DFT results

O-site N dopant in a-InGaZnO4 (3 K/ps quench), at an O site originally bonded to Zn at 1.97 Å, In at 2.10 Å, In at 2.27 Å, In at 2.45 Å, Fermi level at the conduction band minimum, against ½N2 and ½O2 by HSE (remark: a learned potential made the glass; not checked against measurements, and a related check on crystals missed; a single hole may be bound too weakly; one site in one model) → E_f (q = 0) 4.60 eV
CH3CH2CH on the (110) surface of molybdenum by optB88-vdW//rev-vdW-DF2 (remark: the same calculation in rev-vdW-DF2 missed its lab check) → formation energy relative to CH4(g) and H2(g) 1.34 eV
Ru(cyclo[C(CH2CH3)CCHCHCH])(dmpd) adsorbed on Ru(10-15), dmpd: 2,4-dimethylpentadienyl by rev-vdW-DF2 (remark: this method missed its lab check) → formation energy w.r.t. Ru(s) + CH4(g) + H2(g) 9.04 eV